One N2 molecule in hydrogenated amorphous silicon carbide (a-SiC:H, 42 at.% H, Si40C44H60 cell) (single-cell bottleneck, center-to-nearest-atom distance 1.63 Å in the pristine glass, closest approach 2.06 Å between N and H, evaluated at the transition state) was studied in r2SCAN+rVV10 (remark: the glass is a bond-switching model; the top is approximate, as no saddle converged), where its highest harmonic vibrational wavenumber of the guest in the rigid glass equals 2470 cm-1, its ω_harm of the guest (2nd highest mode, fixed host) equals 300 cm-1, its rigid-host harmonic frequency ω of guest mode 3 (in descending order of frequency) equals 230 cm-1, its ω_harm of the guest (4th highest mode, fixed host) equals 180 cm-1 and its ω_harm of the guest (5th highest mode, fixed host) equals 160 cm-1.
calcium-doped HfO2 in the polar Pca2_1 phase, Ca on 3.12% of cation sites with compensating V_O on 1.56% of O sites ((111) film, -3% epitaxial strain, one Hf31CaO63 SQS supercell) was studied in r2SCAN+rVV10, where its mean BEC of Ca equals 2.58 e, its mean BEC of Hf equals 5.17 e and its mean BEC of O equals -2.59 e.
Within transition-state theory on PBEsol with r2SCAN+rVV10's prefactor, a single Mo adatom on Cu(100) with Mg in a quarter of its top layer (remark: not checked against measurements; the adatom is metastable, as it's lower once it enters or rearranges the surface; the added element's arrangement is assumed; the prefactor is assumed, and may be tenfold off) is found to have a rate constant k_ex(25 °C) per path for exchange with a surface atom of 4.2 s⁻¹, a rate constant k_ex(100 °C) per path for exchange with a surface atom of 1000 s⁻¹, a rate constant k_ex(250 °C) per path for exchange with a surface atom of 520000 s⁻¹ and a rate constant k_ex(400 °C) per path for exchange with a surface atom of 1.7e+07 s⁻¹.
Dicarbonyl(cyclopentadienyl)cobalt adsorbed on a full inhibitor layer of bis(dimethylamino)dimethylsilane (bound by SiMe2(NMe2)2 + H* → SiC4H12N* + C2H7N; 0.7 per nm²) on amorphous SiO2 with a methylated surface, used as a model of SiOCH, having 2.8 Si-CH3 and 1.4 OH per square nanometer (surface cell area 1.45 nm²) was studied in optB88-vdW//r2SCAN+rVV10 (remark: not checked against measurements; one patch of a glass that a learned potential made; the slab may have a lower form), where its molecular adsorption energy (negative if bound) equals -0.74 eV.
Within PBEsol on r2SCAN+rVV10 geometries, rutile-type TiO2 with 4 substitutional F on the O sublattice and 1 vacancy on the Ti sublattice per 16-formula-unit cell (lowest-energy configuration found, relaxed to zero stress, space group P1, parent rutile axes with a ≤ b) (remark: this method missed its lab check) is found to have an ε_∞,aa of 6.44, a b-axis optical permittivity of 6.50 and a cc component of the high-frequency dielectric tensor ε_∞ of 7.61.
the gas-phase reaction Ta(NMe2)2 → Ta(NMe2) + NMe2 was studied in a collision-limit estimate on CCSD(T)//PBE0-D3(BJ) (remark: not checked against measurements; the program warned about an electronic state), where its log10 of the upper limit to the high-pressure-limit rate constant (s⁻¹) at 200 °C equals -25.6, its log10 of the upper limit to the high-pressure-limit rate constant (s⁻¹) at 300 °C equals -17.7 and its log10 of the upper limit to the high-pressure-limit rate constant (s⁻¹) at 400 °C equals -12.2.
Aluminum substituting for gallium in zincblende gallium monoarsenide [F-43m, No. 216] (uncharged defects, concentration 1×10^20 cm^-3) was studied in HSE06 (partly with r2SCAN force constants) + T-matrix and Boltzmann transport (remark: the same calculation in r2SCAN missed its lab check), where its mean inverse phonon lifetime at 0.5 THz from defect-induced force-constant changes alone equals 0.00021 ns⁻¹, its mean inverse phonon lifetime at 1 THz from defect-induced force-constant changes alone equals 0.0046 ns⁻¹, its mean inverse phonon lifetime at 1.5 THz from defect-induced force-constant changes alone equals 0.038 ns⁻¹, its mean inverse phonon lifetime at 2 THz from defect-induced force-constant changes alone equals 0.37 ns⁻¹, its mean inverse phonon lifetime at 3 THz from defect-induced force-constant changes alone equals 1.0 ns⁻¹ and its mean inverse phonon lifetime at 4 THz from defect-induced force-constant changes alone equals 0.054 ns⁻¹.
Vacancy-mediated palladium diffusion in nickel monoaluminide [Pm-3m, No. 221] (replacing nickel, with a nickel-site vacancy as its partner) was studied in r2SCAN (remark: this method missed its lab check; an upper bound), where its E_a for diffusion at constant c_v equals 2.73 eV.
The reaction MoO2Cl* + H2 → MoHO2* + HCl on amorphous Ta2O5 surface of 4.7 OH/nm² carrying the O-MoO2Cl* product of the MoO2Cl2 step O-H* + MoO2Cl2 → O-MoO2Cl* + HCl (surface cell area 1.27 nm²) was studied in r2SCAN+rVV10 (remark: one patch of a glass that a learned potential made; the precursor's own reaction is doubtful; the reference surface relaxed to a lower form; the slab has a lower form), where its Bader net atomic charge of the reacting Mo at the saddle point equals 2.58 e and its Bader net atomic charge of the reacting Cl at the saddle point equals -0.53 e.
The reaction C-H* + MoO2Cl2 → C-MoO2Cl* + HCl (ligand exchange on a hydrogen-ended surface) on diamond(111), with one H on each top C atom (0.88 nm² supercell) was studied in HSE06-D3(BJ)//r2SCAN+rVV10 with a ωB97M-V cluster correction (remark: not checked against measurements), where its reaction energy from separated reactants to separated products equals 1.40 eV, its energy of the adsorbed products relative to the separated reactants, before desorption equals 1.12 eV and its energy of desorption of the gaseous product equals 0.28 eV.
the intermediate in the aqueous cleavage of the Si-C bond of Si(OSiH3)2(OH)-CH3 (a cluster model of a low-k organosilicate) by HF2⁻ (3 further explicit waters, etchant at 1 mol/L, associative path; at this point: adduct) was studied in B3LYP-D4/C-PCM, where its Si-C bond distance (bond to the leaving group) equals 1.859 Å, its Si-F bond length (entering group) equals 1.718 Å and its ∠(new bond, bond to LG) equals 97 deg.
Within r2SCAN, Zr4Al3(10-10)-Zr (P6/mmm), flat clean surface (slab cut with (Al) as the second layer, 0.79 Å beneath the top one, primitive surface mesh) (remark: not checked against measurements) is found to have a probability of electron reflection into another band of 0.07.
Within a collision-limit estimate on ωB97M(2)//PBE0-D3(BJ), the gas-phase reaction SbMe2Et → SbMe2 + Et (remark: not checked against measurements) is found to have a log10 of the upper limit to the high-pressure-limit rate constant (s⁻¹) at 200 °C of -7.3, a log10 of the upper limit to the high-pressure-limit rate constant (s⁻¹) at 300 °C of -2.7 and a log10 of the upper limit to the high-pressure-limit rate constant (s⁻¹) at 400 °C of 0.6.
Within RPBE//rev-vdW-DF2, the reaction BHCl2* → BHCl* + Cl* on Ni(111) (remark: not checked against measurements) is found to have a reaction energy for separately adsorbed reactants and products of -0.70 eV.
Within HSE06 on r2SCAN geometries, an O atom (bonded to 1 In, 1 Ga and 1 Zn at 1.89 to 2.04 Å) in amorphous InGaZnO4 of low density (4.75 g/cm³) (defect-free, quenched sample 7) (remark: such values missed their lab check; a learned potential made the glass; the sign means little, as η is near 1) is found to have a ¹⁷O quadrupolar coupling constant C_Q of -4.11 MHz.
tetragonal (P42/nmc) ZrO2 with Ca on 3.12% of the cation sites and compensating vacancies on 1.56% of the O sites (clamped to the polar phase's (001) plane at +1% biaxial strain, in its own lowest orientation, one quasi-random Zr31CaO63 cell) was studied in r2SCAN+rVV10 (remark: not checked against measurements), where its ε_∞ (mean) equals 4.99.
Within HSE06 on r2SCAN geometries, an O atom (bonded to 3 In and 1 Zn; 2.89 Å from the defect) at an O vacancy (charge 0; the missing O was bonded to 4 In; nearest metals In at 1.6 Å, In at 2.0 Å, In at 2.2 Å, In at 2.6 Å and Ga at 3.7 Å) in amorphous mixed oxide of indium, gallium and zinc in the atomic proportions 4:1:1 (remark: such values missed their lab check; a learned potential made the glass; it may ionize in a larger cell) is found to have a ¹⁷O quadrupolar coupling constant C_Q of 1.55 MHz.
Within LAK on r2SCAN geometries, a Ga atom (neighbours O at 1.83, 1.87, 1.90 and 2.07 Å; nearest metal Zn at 2.88 Å; 1.73 Å from the defect) at an O vacancy (charge +1; the missing O was bonded to 1 In, 1 Ga and 1 Zn; nearest metals Ga at 1.7 Å, Zn at 1.9 Å, In at 2.1 Å, Zn at 3.3 Å and In at 3.4 Å) in amorphous mixed oxide of indium, gallium and zinc in the atomic proportions 2:1:2 (remark: not checked against measurements; a learned potential made the glass; the isotropic part lacks core polarization; this form is never the stable one in HSE06) is found to have a ⁶⁹Ga Fermi-contact hyperfine constant of 611 MHz, a ⁶⁹Ga principal hyperfine coupling (smallest in magnitude) of 578 MHz, a principal ⁶⁹Ga HFCC (middle in magnitude) of 579 MHz and a ⁶⁹Ga HFC tensor principal value of greatest magnitude of 675 MHz.
S substituting for Sc at the coincidence interface of Al3Sc(111) with Si-terminated 3C-SiC(111) (one solute atom per 1.16 nm², matched at 4:13 surface cells, rotated by 13.9°, SiC strained by 4.1% and 4.1%) was studied in r2SCAN (remark: this method missed its lab check; an idealized interface, with no sites tried inside the SiC; the conductor would break within itself first), where its Δ(2γ_int) per solute atom in the Rice-Wang model, solute on the Al3Sc fracture surface (negative = embrittling) equals 0.27 eV and its change in interfacial work of separation ΔW_sep per area, solute on the Al3Sc side after fracture equals 0.04 J/m^2.
Within PBEsol on rescaled r2SCAN geometries, chlorine trapped by the aluminum vacancy in trinickel aluminide [Pm-3m, No. 221] (Cl neighboring 12 Ni, incl. Al vacancy formation, μ_Cl from HCl with H2 as product, μ_Al from pure Al) (remark: not checked against measurements; run without spin, though r2SCAN would give the crystal moments) is found to have a heat of solution without zero-point correction of 4.79 eV and a solution energy E_sol with r²SCAN ZPE of 4.77 eV.
the reactant complex of the gas-phase ligand exchange MoO2Br2 + SiH3N(CH3)2 → MoO2(N(CH3)2)Br + SiH3Br (in the singlet electronic state) was studied in ωB97X-D3(BJ), where its entropy minus the summed entropies of the isolated reactants, all at 1 bar and 298 K equals -198.9 J/(mol K) and its Hirshfeld group charge Q of the atoms originating from the first reactant equals -0.19 e.
bond breaking in a free PdI molecule to give neutral Pd and I atoms was studied in ωB97M-V//ωB97X-D3(BJ) (remark: not checked against measurements; includes a large, rough spin-orbit shift), where its bond dissociation energy at 0 K equals 1.88 eV.
The reaction O-H* + Hf(NEtMe)4 → O-Hf(NEtMe)3* + HNEtMe (Hf(NEtMe)4 = tetrakis(ethylmethylamido)hafnium) at a full inhibitor layer of bis(dimethylamino)dimethylsilane (bound by SiMe2(NMe2)2 + H* → SiC4H12N* + C2H7N; 1.7 per nm²), less one molecule per cell, on a-HfO2 with a surface OH coverage of 6.7 per nm² (surface cell area 1.19 nm²) was studied in ωB97M-V//r2SCAN+rVV10 (remark: not checked against measurements; crowded by its periodic images; one patch of a glass that a learned potential made; other bonds change too), where its reaction barrier from the adsorbed state equals 0.08 eV.
Cu_4 on bare Ge(100)-p(2×2) with tilted (buckled) dimers (most stable cluster geometry obtained, surface reaction not included) was studied in PBEsol (remark: the same calculation in r2SCAN+rVV10 missed its lab check; an atom lies within the surface; may include a change of the surface itself; includes the cost of raising sunken adatoms to the surface), where its cluster binding energy per atom vs. separated adatoms on the surface (positive = bound) equals 0.12 eV and its detachment energy of one atom to an isolated adatom equals -0.09 eV.